DFT results

crystal	symmetry	method	remark	result
K2LaAlTe4	C2/m	DFT-PBEsol	-	lowest zone-center optical phonon frequency (negative if imaginary) 44.51 cm-1
NiAl	P213	EAM (force field)	-	lowest zone-center optical phonon frequency (negative if imaginary) 64.14 cm-1
TaLuO4	P-4m2	SevenNet-l3i5+D3(BJ) (machine-learned potential)	-	lowest zone-center optical phonon frequency (negative if imaginary) -138.4 cm-1
Ga5PAs4	I-4	GFN1-xTB (tight binding)	-	lowest zone-center optical phonon frequency (negative if imaginary) 74.99 cm-1
t-ZrO2	-	DFT-PBEsol	-	lowest zone-center optical phonon frequency (negative if imaginary) 117.5 cm-1
WSe3	P4/ncc	DFT-PBE	doubtful: it relaxed to a cell whose proportions differ from the given one's by over 8%	lowest zone-center optical phonon frequency (negative if imaginary) -31.10 cm-1
HfSnO4	P-421m	DFT-PBEsol	-	lowest zone-center optical phonon frequency (negative if imaginary) 97.01 cm-1; direction-averaged optical dielectric constant 4.588; directionally averaged long-wavelength refractive index 2.142; extraordinary minus ordinary refractive index 0.122
NbBi	I41md	PW91	-	lowest zone-center optical phonon frequency (negative if imaginary) 83.10 cm-1